Compound & Symmetry & Method & Lowest zone-center optical phonon frequency (negative if imaginary) [1/cm] & ⟨ε$_∞$⟩ & Zero-frequency electronic refractive index (directional average) & Refractive index difference n$_e$ − n$_o$ \\
\hline
LiNbO3-type ZnTiO$_3$ & R3c & PBEsol & 122.9 & 6.189 & 2.488 & -0.142 \\